[r²SCAN] tetragonal Ba2CaReO6, (100) surface, film 5.9 angstroms in thickness: density of states within about 0.2 eV of the Fermi level = 0.482 states/eV per atom
[r2SCAN+SOC] AuSb2S2 [P21/m]: density of states within about 0.2 eV of the Fermi level = 0.193 states/eV per atom
[BLYP] Nb4VRu [P4/mmm]: density of states within about 0.2 eV of the Fermi level = 0.918 states/eV per atom
[r2SCAN+rVV10] ScNiSi3 [Cmmm], (100) surface, film 7.6 angstroms in thickness: density of states within about 0.2 eV of the Fermi level = 0.443 states/eV per atom
[HSE06] Ir2B3 [P63/mmc], (10-10) surface, 10.7 Å film: density of states within about 0.2 eV of the Fermi level = 0.177 states/eV per atom
[r2SCAN+rVV10] Ti3W4 [Fmm2]: density of states within about 0.2 eV of the Fermi level = 1.111 states/eV per atom
[r²SCAN] BaIrSnGe [P4/nmm], (100) surface, film 8.4 angstroms in thickness (remark: doubtful): density of states within about 0.2 eV of the Fermi level = 0.393 states/eV per atom
[PBEsol] Fe4Co3Pd [I4/mmm], (100) surface, film 9.6 angstroms in thickness: density of states within about 0.2 eV of the Fermi level = 0.890 states/eV per atom, spin polarisation near the Fermi level = -66.33 %, largest spin moment on one atom = 2.978 μB
[HSE06] TaMo3 [C2/m]: density of states within about 0.2 eV of the Fermi level = 0.352 states/eV per atom
[r²SCAN] HfNbWC3 [P3m1], (11-20) surface, film 7.9 angstroms in thickness: density of states within about 0.2 eV of the Fermi level = 0.323 states/eV per atom
[r²SCAN] Ca2Pd2Bi [C2/c], (010) surface, film 5.6 angstroms in thickness (remark: doubtful): density of states within about 0.2 eV of the Fermi level = 0.362 states/eV per atom
[PBEsol] U2SbAsSe2 [P21/m], (010) surface, film 8.0 angstroms in thickness: density of states within about 0.2 eV of the Fermi level = 2.388 states/eV per atom, spin polarisation near the Fermi level = 81.27 %, largest spin moment on one atom = 2.094 μB
[r²SCAN] Sr3Zn2Sn2 [Immm], (100) surface, film 11.4 angstroms in thickness: density of states within about 0.2 eV of the Fermi level = 0.639 states/eV per atom
[HSE12] RhPd4Ni4 [I4/mmm], (110) surface, film 11.2 angstroms in thickness (remark: doubtful: the cells may be in different spin or electronic states, so their differences needn't come from the stated change): density of states within about 0.2 eV of the Fermi level = 0.131 states/eV per atom, spin polarisation near the Fermi level = 44.49 %, largest spin moment on one atom = 1.558 μB
[LDA (VWN)] RuPt5 [P4/mmm], (101) surface, film 8.0 angstroms in thickness: density of states within about 0.2 eV of the Fermi level = 1.527 states/eV per atom
[HSE06] Zr4Zn3Al [P4/mmm], (110) surface, film 6.5 angstroms in thickness: density of states within about 0.2 eV of the Fermi level = 0.865 states/eV per atom
[HSE06] NiSnSb [Pmn21], (110) surface, film 8.7 angstroms in thickness: density of states within about 0.2 eV of the Fermi level = 0.316 states/eV per atom
[r²SCAN] Hf2RuRh [P4/mmm], (110) surface, film 6.8 angstroms in thickness: density of states within about 0.2 eV of the Fermi level = 0.545 states/eV per atom
[PBEsol] PdSnSe2, slab cut parallel to the (11-20) plane, with a thickness of about 8 Å, orientation given in the ordered crystal's own axes: density of states within about 0.2 eV of the Fermi level = 0.632 states/eV per atom
[HSE06] Ta2Fe3Co [P63/mmc], (10-10) surface, film 12.2 angstroms in thickness: density of states within about 0.2 eV of the Fermi level = 0.487 states/eV per atom, spin polarisation near the Fermi level = 18.86 %, largest spin moment on one atom = 3.343 μB
[HSE06] LaIrAs2 [R-3m], (11-20) surface, film 10.2 angstroms in thickness: density of states within about 0.2 eV of the Fermi level = 0.256 states/eV per atom
[r²SCAN] Ni3Cu [Imm2], (100) surface, 7.4 Å film: density of states within about 0.2 eV of the Fermi level = 0.895 states/eV per atom, spin polarisation near the Fermi level = -73.17 %, largest spin moment on one atom = 0.838 μB
[r2SCAN+rVV10] Mg2PdSn2 [I41/amd]: density of states within about 0.2 eV of the Fermi level = 0.200 states/eV per atom
[r2SCAN+SOC] BaSbAs [P21/m], (010) surface, film 8.5 angstroms in thickness (remark: doubtful): density of states within about 0.2 eV of the Fermi level = 0.428 states/eV per atom